compound & symmetry & case & functional & film thickness t between the outermost non-hydrogen atom centers [Å] & closest contact distance among atoms other than hydrogen [Å] \\
\hline
hexagonal-diamond Ge(11-20) slab & - & film thickness: 8.0 Å, termination: H & GGA-PBEsol & 5.925 & 2.437 \\
zinc-blende SiGe & F-43m & (110) surface, 7.9 Å film, hydrogen-capped & r2SCAN meta-GGA & 5.839 & 2.389 \\